DFT (PBEsol) predicts that rutile TiO2–SnO2 with (101) superlattice ordering (alternating 1 and 1 cation planes, zero stress) (remark: not checked against measurements) has an energy above the phase-separated mixture of 0.5 rutile TiO2 and 0.5 rutile SnO2 of 122.3 meV per formula unit.